crystal & space group & functional & result \\
\hline
La2Bi2Ti3O12 & I4/mmm & DFT-r2SCAN & computed V(∂E_g^dir/∂V) 0.74 eV; K 140 GPa \\
orthorhombic Zr3Rh2Pd & Cmmm, No. 65 & DFT-r2SCAN & interband ε_2 at 0.5 eV 82; interband ε_2 at 0.75 eV 36; interband ε_2 at 1 eV 25; interband ε_2 at 1.25 eV 20; interband ε_2 at 1.5 eV 14; interband ε_2 at 2 eV 9.5 \\